Simulation summary

Crystal  Space group  Case  Functional  Remark  Lattice thermal conductivity at 300 K (free paths limited by boundaries to 20 nm) [W/(m K)]  Lattice thermal conductivity at 300 K (free paths limited by boundaries to 100 nm) [W/(m K)]  Lattice thermal conductivity at 300 K (free paths limited by boundaries to 1000 nm) [W/(m K)]
C  Fd-3m  Zn_i, 1 × 10²⁰ cm⁻³ defects in the -1 charge state, 1 unpaired electron each, excluding scattering by free carriers  r2SCAN + T-matrix and Boltzmann transport  this method missed its lab check on dopants that give free carriers; leaves out scattering by the defect's spin or reorientation  57.2  137  236